According to r2SCAN+SOC, HfAuCu4 (F-43m) (at 2 GPa) has an average volume per atom of 13.4 Å^3/atom. At the r2SCAN+D3(BJ)-ATM level, Sr2AlAsO6 (Fm-3m) (+1% uniaxial strain along [111]) shows a static k value of 17.3. At the HISS+SOC level, Ba2LaNbO6 (R-3) (biaxially strained by -0.8% in the (0001) plane) shows a calculated energy gap of 5.44 eV. According to HSE06 hybrid DFT, zinc-blende beryllium selenide (F-43m) (biaxially strained by +1.6% in the (110) plane) has a calculated minimum vertical band gap of 5.037 eV. Measurements on unstrained BeSe (zincblende, F-43m) find a smallest direct gap of 5.5 eV (direct gap at zone centre). According to GGA-PBEsol, GaNbF6 (Fm-3m) has a static k value of 10.7. At the AM05 level, YAlSi (P-62m) shows an electronic density of states near the Fermi level (within about 0.2 eV) of 0.334 states/eV per atom. At the PBEsol+D3(BJ) level, Sn3Ge2Si (P3m1) shows a calculated energy gap of 0.00 eV. According to GGA-PBEsol, BaSr3Bi2O (Immm) has a formation enthalpy of -1.48 eV/atom. According to HISS, GeSn2S3Se3 (R3) has a calculated minimum vertical band gap of 1.923 eV. According to PET-OMat-S (machine-learned potential), Sr4Ag (Pm-3m) has a vL (polycrystal) of 3.034 km/s, a vt (polycrystal) of 1.720 km/s and a Debye temperature from elastic constants of 155.1 K. According to r2SCAN meta-GGA, BaSr2Zr3O9 (P4/mmm) has a formation enthalpy of -3.56 eV/atom. At the HSE06 hybrid DFT level, KCuS (Pnma) shows a calculated energy gap of 3.08 eV.